DFT results

At the HISS level, an O vacancy near the interface of amorphous HfO2 on amorphous InGaZn4O7 (6.7 Å into the amorphous InGaZn4O7 from interface 1) (remark: one site in one model; shallow levels aren't counted; a lower structure may be missing) shows an only stable charge state within the gap of amorphous InGaZn₄O₇ of 2 e.

At the a mean-field microkinetic model on r2SCAN+rVV10//rev-vdW-DF2 (worse than guessing on published processes) level, thermal atomic layer deposition of iridium from [Ir(C₂H₄)₂(acac)] and CH₃CH₂OH on the Ir(111) surface (doses: 10 Pa for 2 s then 100 Pa for 10 s, with 5 s purges, acac: acetylacetonate) (remark: this model missed its lab check; the model has no sink for the precursor's carbon, so any that stays limits growth; unlimited, CVD-like growth from an endless supply of gas, with solid C favoured) shows a net Ir gain per ALD cycle at a substrate temperature of 400 °C of 0.51 atoms/nm².

According to r2SCAN+rVV10, layered hexagonal (held flat) GaN with Zn on 16.7% of the cation sites and Hf on 16.7% of the cation sites (stress-free, one quasi-random Ga32Zn8Hf8N48 cell) (remark: not checked against measurements) has an E − E_wz of 281.7 meV per formula unit.

According to PBEsol on r2SCAN+rVV10 geometries, a free-standing (101) slab of polar orthorhombic (Pca21) HfO₂ with 6 cation layers (c-axis polarization, per 36 Å² cell: 1 extra F⁻ on the positive side, 1 F in place of O on the negative side) (remark: not checked against measurements) has a specific surface energy (mean of both faces, relative to the crystal and free HF and H2O at 0 K) of 1.05 J/m2, an E_form referenced to monoclinic P21/c bulk and free molecular HF and H₂O at 0 K of 458.0 meV per cation, a bulk energy of the parent phase with respect to monoclinic P21/c bulk of 60.0 meV per cation, a reaction energy ΔE_r of the bare film with HF, releasing H₂O, per pair of charges placed on the faces (negative if exothermic) of -4.085 eV and a difference in vacuum energy level, positively poled face minus negatively poled face of -0.40 eV.

According to PBEsol, Gd,Ga-codoped polar orthorhombic (Pca2_1) ZrO₂ with Gd on 3.12% and Ga on 3.12% of the cation sites and compensating vacancies on 1.56% of the O sites (zero stress, single Zr₃₀GdGaO₆₃ SQS, lowest-energy unconstrained switching path found, 32 f.u. reversed) (remark: not checked against measurements; its saddle is one of uniform reversal) has a switching barrier E_b of 21.1 meV per formula unit.

At the RPBE//rev-vdW-DF2 level, the reaction MoOCl4* → MoOCl3* + Cl* on Mo(110) precovered with 6.2 O per nm² (1.12 nm² cell) (remark: an adsorbed state may be short-lived; it may split as it lands; no saddle, as the path falls straight to the products) shows an energy barrier of the proposed pathway from the adsorbed reactant of 0.13 eV.

At the transition-state theory on r2SCAN+rVV10 level, the reaction [C4H9S]* + Ru(tmm)(CO)3 → [C4H9S]Ru(tmm)(CO)2* + CO (Ru(tmm)(CO)3 = tricarbonyl(trimethylenemethane)ruthenium) at a full inhibitor layer of butanethiol (bound by BuSH + OH* → C4H9S* + H2O; 5.6 per nm²) on Cu₂O(100) surface bearing 5.6 bridging OH groups per nm², representing the native oxide of copper (1.43 nm² surface unit cell, gas-phase pressure of 10 Pa) (remark: not checked against measurements; from a constrained structure, not a true saddle; with estimated vibrations) shows an Arrhenius activation energy for reaction from the adsorbed state (250 °C) of 5.96 eV, a log₁₀ of the Arrhenius prefactor for the surface reaction starting from the adsorbed state, in s⁻¹, at 250 °C of 12.9, a log10 of the rate constant from the adsorbed state in s⁻¹ at 250 °C of -44.6 and a log10 of the reaction probability at 250 °C of -59.5.

According to rev-vdW-DF2//r2SCAN+rVV10, the reaction O-H* + ZrCp(NMe2)3 → O-Zr(C5H5)(NMe2)2* + HNMe2 (first ligand exchange) on hydroxylated α-Al2O3(0001), with 15.3 bridging OH per nm² (1.37 nm² cell) (remark: r2SCAN+rVV10 missed its lab check on barriers; includes a rearrangement after desorption) has an overall energy barrier including desorption (largest rise from any state to a later one) of 1.09 eV.

At the r2SCAN+rVV10 level, the reaction O-H* + O-SiCl3* → (O)2SiCl2* + HCl (later ligand exchange; following O-H* + SiCl4 → O-SiCl3* + HCl; the grafted Si is bonded to one O of the surface) on amorphous SiO₂ with a surface OH concentration of 4.1 per nm² (surface cell area 1.45 nm²) (remark: one patch of a glass that a learned potential made) shows a zero-point energy correction to the activation energy of -0.10 eV and a change in zero-point energy on reaction to the separated products of -0.12 eV.

At the r2SCAN-D4//ωB97X-D3(BJ) level, the gas-phase dissociative ionization e⁻ + HfCl(OMe) → HfCl + OCH3⁺ (rearranged) + 2 e⁻ (remark: not checked against measurements; the spin-orbit correction may lower a closed shell slightly too much) shows a reaction threshold energy from thermochemistry at 0 K of 12.72 eV.

At the PBEsol level, wurtzite GaN with Ca on 33.3% of the cation sites and Ta on 16.7% of the cation sites (stress-free, one quasi-random Ga24Ca16Ta8N48 cell, single domain) (remark: the same calculation in r2SCAN+rVV10 missed its lab check; uncertain, as one strain is very soft; functionals disagree widely) shows a d33 of 23.5 pm/V.

At the optB88-vdW//r2SCAN+rVV10 level, MoF6 adsorbed on a full inhibitor layer of bis(dimethylamino)dimethylsilane (bound by SiMe2(NMe2)2 → SiC4H12N* + C2H6N*; 1.3 per nm²), less one molecule per cell, on bare W(110) (1.48 nm² cell) (remark: not checked against measurements) shows a molecular adsorption energy, E(surface + molecule) − E(surface) − E(molecule) of -3.32 eV.